Simulation summary

VPt7O16 (C2/m, #12)
functional: r²SCAN+U
B0: 239 GPa

VNbO5 (Cm, #8)
functional: r²SCAN+rVV10
net spin moment: 0.00 μB/atom

K2Mg2S3O12 (P2_13, #198), (1 1 0) surface
functional: r2SCAN meta-GGA
remark: may be polar
surface energy σ: 0.78 J m-2

Zn8N8H16ClF7 (P1, #1)
functional: r2SCAN meta-GGA
maximum longitudinal piezoelectric constant e33: 0.18 C/m²
maximum effective transverse piezoelectric coefficient e31,f: 0.17 C/m²
maximum energy harvesting figure of merit e31,f²/ε: 0.5 GPa

PtGeO4 (P2/m, #10), temperature: 300
functional: r2SCAN meta-GGA
phonon thermal conductivity along the c axis at 300 K from r2SCAN Boltzmann transport calculations: 26.18 W m-1 K-1
ratio of lattice thermal conductivity to coefficient of linear thermal expansion at 300 K (r2SCAN): 6.34 MW/m

V2TlNa2Cs3O8 (Pm, #6)
functional: r2SCAN meta-GGA
volume per atom: 19.0 Å3/atom

Bi6Ba5O18 (P321, #150)
functional: r2SCAN meta-GGA
absolute reflectance anisotropy between polarizations at 633 nm: 0 points
average interband ε2 from 800 to 2500 nm: 0.5
average C_abs/V of a small sphere in water (λ = 700–1350 nm): 35.8 μm² per μm³
average C_abs/V of a small sphere in water (λ = 400–700 nm): 8.5 μm² per μm³

InSiSe3 (C2/m, #12)
functional: r²SCAN+rVV10
theoretical Eg: 2.02 eV